Simulation summary

When LaBi5O9 (space group Cm) is calculated with r2SCAN+rVV10, the electron mass within layers is 0.82 m_e, the electron density of states mass is 2.4 m_e, the effective density of conduction states at 300 K is 9.1e+19 per cm³, the distance to the next conduction band is 1.24 eV, the hole mass is 3.8 m_e and the hole mass within layers is 2.6 m_e.

We ran r2SCAN+rVV10 on CeCl6F2 (space group P-1) and found that its electron mass within layers is 23 m_e, its electron density of states mass is 25 m_e, its effective density of conduction states at 300 K is 3.2e+21 per cm³, its distance to the next conduction band is 0.02 eV, its hole mass is 5.4 m_e and its hole mass within layers is 3.6 m_e.

When In2(BF4)F (space group Cm) is calculated with r2SCAN+rVV10, the electron mass within layers is 0.099 m_e, the electron density of states mass is 1.1 m_e, the effective density of conduction states at 300 K is 3e+19 per cm³, the distance to the next conduction band is 0.91 eV, the hole mass is 0.21 m_e and the hole mass within layers is 0.14 m_e.

We ran r2SCAN+U+rVV10 on MnSb2F12 (space group P-1) and found that its electron mass within layers is 0.78 m_e, its electron density of states mass is 0.75 m_e, its effective density of conduction states at 300 K is 1.6e+19 per cm³, its distance to the next conduction band of its spin is 0.94 eV, its hole mass is 28 m_e and its hole mass within layers is 19 m_e.

When CaHPO4·2H2O (space group Cc) is calculated with r2SCAN+rVV10, the electron mass within layers is 0.51 m_e, the electron density of states mass is 0.50 m_e, the effective density of conduction states at 300 K is 9e+18 per cm³, the distance to the next conduction band is 1.78 eV, the hole mass is 12 m_e and the hole mass within layers is 8.0 m_e.

When W2MnSe2S4 (space group Pc) is calculated with r2SCAN+rVV10, the electron mass within layers is 2.8 m_e, the electron density of states mass is 7.3 m_e, the effective density of conduction states at 300 K is 5e+20 per cm³, the distance to the next conduction band of its spin is 0.00 eV, the hole mass is 2.0 m_e and the hole mass within layers is 1.3 m_e.

When V(CO3)2 (vanadium(IV) carbonate) (space group P-1) is calculated with r2SCAN+U+rVV10, the electron mass within layers is 2.0 m_e, the electron density of states mass is 4.8 m_e, the effective density of conduction states at 300 K is 2.6e+20 per cm³, the distance to the next conduction band of its spin is 0.07 eV, the hole mass is 3.9 m_e and the hole mass within layers is 2.9 m_e.

When InCoCl6 (space group C2) is calculated with r2SCAN+U+rVV10, the electron mass within layers is 6.1 m_e, the electron density of states mass is 5.2 m_e, the effective density of conduction states at 300 K is 3e+20 per cm³, the distance to the next conduction band is 0.08 eV, the hole mass is 3.8 m_e and the hole mass within layers is 5.0 m_e.